Calculations on mercuric molybdate [C2/c, monoclinic] with DFT (r2SCAN) yield an E<sub>hull</sub> of 0.0 meV atom⁻¹, a cohesion energy of 4.49 eV/atom, a ρ of 7.24 g/cm³ and an E<sub>form</sub> (SOC) of -1.574 eV/atom.
With r2SCAN+U, we obtain for CoFeO(PO<sub>4</sub>) [Pnma, orthorhombic] an E<sub>hull</sub> of 0.0 meV atom⁻¹ and a ρ of 4.27 g/cm³.
Calculations on MnCrAsO<sub>6</sub> [P4<sub>2</sub>nm, tetragonal] with r2SCAN+U yield an E<sub>hull</sub> of 1 meV atom⁻¹ and a ρ of 5.46 g/cm³.
With DFT (r2SCAN), we obtain for Cs<sub>3</sub>Mo<sub>2</sub>O<sub>6</sub>F<sub>3</sub> [P6<sub>3</sub>/mmc, hexagonal] an E<sub>hull</sub> of 0.0 meV atom⁻¹, a cohesion energy of 4.90 eV/atom and a ρ of 4.54 g/cm³.